Formula & Space group & Case & Functional & Remark & Result \\
\hline
Pb2HfNbO6 & P4/mmm & -3% uniaxial strain along [100] & GGA-PBE & - & computed energy band gap 0.00 eV \\
BiSbAs₂O₈ & Pm & - & rVV10 & doubtful & CBM effective mass 0.79 m₀ \\
ordered In₀.₅GaAl₀.₅O₃ & R3 & under uniaxial strain of -4.5% in the [11̄00] direction & MACE-MPA-0 (machine-learned potential) & - & average volume per atom 10.2 Å^3/atom \\
InAg₅AsO₆ & P312 & - & SevenNet-0 (machine-learned potential) & - & B0 114 GPa \\
ordered Sn₀.₃Ge₀.₆Si₀.₁ & R3m & - & GGA-PBEsol & - & lattice parameter a 4.188 Å; c-axis length 51.26 Å; mass density 5.246 g/cm^3; mean nearest-neighbor separation 2.515 Å; distance from silicon to the closest atom in its first coordination shell 2.403 Å; first-shell Si bond distance (max.) 2.577 Å \\
PtSe₂ (platinum(IV) selenide) & - & sheet & GGA-PBE & without LO-TO splitting & highest optical phonon frequency at Γ 228 cm-1 \\
BiRuO3 & R3c & - & GGA-PBEsol & - & lowest q = 0 optical phonon frequency ν_opt (minus sign if imaginary) 85.18 cm-1 \\
titanium vanadium phosphide (TiVP₂) & Imm2 & - & r²SCAN & - & computed energy band gap 0.00 eV \\
Sr2HfPbO6 & P4/mmm & - & HSEsol & - & computed minimum direct band gap 2.604 eV \\
ScGa & Pm-3m & - & RPBE & - & D(E) averaged from about 0.2 eV below to about 0.2 eV above EF 0.494 states/eV per atom; mean carrier speed at the Fermi energy 4.161 10⁵ m/s; polycrystalline shear modulus in the Voigt-Reuss-Hill approximation 30.10 GPa; Young's modulus (Voigt–Reuss–Hill average) 79.05 GPa; elastic tensor component C11 83.70 GPa; elastic tensor component C12 63.79 GPa \\
MgZnO2 & P3m1 & +4.5% shear strain between [1-100] and [11-20] & DFT-LDA & - & energy difference ΔE with respect to the unstrained lattice 3.240 meV atom⁻¹; shear component of the stress tensor 1.982 GPa \\
ordered Si₀.₃₇₅Ge₀.₆₂₅ & P4̄3m & - & GGA-PBE & - & average volume per atom 22.4 Å^3/atom \\
silver copper mercury iodide (AgCuHgI₄) & P222 & (100) biaxial strain, ε = +1.6% & GFN1-xTB (tight binding) & - & average volume per atom 36.8 Å^3/atom \\
tantalum tungsten sulfide (TaW₃S₈) & Pmm2 & 8 GPa & GFN1-xTB (tight binding) & - & average volume per atom 15.3 Å^3/atom \\
intermetallic W₃Ag & Cmmm & - & WC & doubtful: it includes the strain energy of another functional's geometry & formation energy from the elements 0.31 eV atom⁻¹ \\
ordered Si₀.₅Sn₀.₅ & Pm3̄m & - & revTPSS & doubtful: it includes the strain energy of another functional's geometry & relative total energy (C222 phase taken as zero) 114.0 meV atom⁻¹ \\
ordered PbS₀.₅Se₀.₅Te & C2/m & using the Sn₂SSeTe₂ cell parameters & GGA-PBEsol & - & D(E) averaged from about 0.4 eV below to about 0.4 eV above EF 0.667 states/eV per atom \\
HfW4C5 & P-6m2 & - & r²SCAN & - & computed energy band gap 0.00 eV \\
titanium tantalum oxide (TiTaO₄) & Pmn2₁ & +2% biaxial strain in (100), no Poisson relaxation & PET-OMat-S (machine-learned potential) & - & energy difference ΔE with respect to the unstrained lattice 11.45 meV atom⁻¹; average in-plane stress (tensile positive) 7.190 GPa \\
CaCH2O3Cl & C2/m & +2% biaxial strain in the (001) plane, other dimensions held & GGA-PBEsol & doubtful & mh* (harmonic average over directions) 3.089 m₀ \\
orthorhombic bismuth fluoride & - & (001) biaxial strain, ε = +2% & HSE06@PBE & - & computed energy band gap 6.64 eV \\
AgZn & P4/mmm & - & r²SCAN & - & D(E) averaged from about 0.2 eV below to about 0.2 eV above EF 0.233 states/eV per atom; mean carrier speed at the Fermi energy 15.12 10⁵ m/s \\
Ta4Ru2C3N3 & P-62m & - & SevenNet-l3i5 (machine-learned potential) & - & polycrystalline shear modulus in the Voigt-Reuss-Hill approximation 88.03 GPa; Young's modulus (Voigt–Reuss–Hill average) 226.2 GPa; elastic tensor component C11 293.8 GPa; elastic tensor component C12 97.81 GPa; elastic tensor component C13 82.72 GPa; elastic tensor component C33 496.3 GPa \\
BiSbSe₂Te & - & sheet & SCAN & - & ionisation energy 5.83 eV \\